Simulation summary

Compound  Space group  Functional  Result
GaSn2Br4Cl  I4/mcm  HSE06  calculated band gap 3.30 eV
BiSbO3  P21/c  r²SCAN  energy of formation -1.36 eV per atom
Sr2NbSbO6  R-3  r²SCAN  energy of formation -2.64 eV per atom
ZnGa₂GeO₆  R3, no. 146  r²SCAN  hole mass in the heaviest direction 3.76 mₑ; holes' distance to the next band at their edge 0.14 eV; electrons' least distance to the next band, among the states near their edge 3.76 eV; holes' least distance to the next band, among the states near their edge 0.00 eV
NaScRuH₆  F-43m, no. 216  at 0 K, r2SCAN  largest clamped Pockels coefficient r 15.33 pm/V; largest clamped n³r 218.4 pm/V; clamped n³r over the permittivity along the field in the best direction 12.15 pm/V
barium tellurite  C2/c, no. 15  r²SCAN  energy of formation -2.09 eV per atom
Rb2PbF6  P-3m1  r2SCAN+rVV10  change of the mean refractive index with pressure 12.35 10⁻³ per GPa; largest stress-optic coefficient 2.28 per TPa; largest acousto-optic figure of merit for longitudinal sound 5.60 10⁻¹⁵ s³/kg; largest Brillouin figure n⁷p²/ρv 73.2 10⁻⁹ m² s/kg
InGa₂AsTe₃  Cm, no. 8  r²SCAN  density 5.51 g/cm³; energy above competing phases 41 meV/atom; cohesive energy 2.93 eV/atom
ThCoGa  P-62m  r2SCAN, from the optical spectrum  plasma energy of the free electrons 3.15 eV
In2Se2S  Cc  GGA-PBEsol  density 5.00 g/cm³
prussic acid  Imm2, no. 44  rev-vdW-DF2  density 1.13 g/cm³; energy above competing phases 483 meV/atom
CsPbBiS₃  P3m1, no. 156  r²SCAN  density 6.02 g/cm³; energy above competing phases 4 meV/atom; cohesive energy 3.26 eV/atom
LiIn₃Bi  R3m, no. 160  r2SCAN+rVV10  net moment 0.00 μB per atom
I-Cu2MoS4  I-42m  HSE06  calculated least direct gap 2.25 eV
tin ditelluride  P-3m1, no. 164  r²SCAN  volume 34.4 Å³ per atom
CsSbO₂  C2/c, no. 15  DD-r2SCANH with spin-orbit coupling  excess of the least direct gap over the band gap by DD-r2SCANH 0.03 eV